| Formula | Symmetry | Functional | Energy of the lowest direct exciton by G0W0 and the Bethe-Salpeter equation [eV] | Theoretical binding energy of the exciton that the optical gap counts [eV] |
|---|---|---|---|---|
| Li₅TiP₃ | Imm2 | G0W0 with the Bethe-Salpeter equation (from r²SCAN) | 2.27 | 0.31 |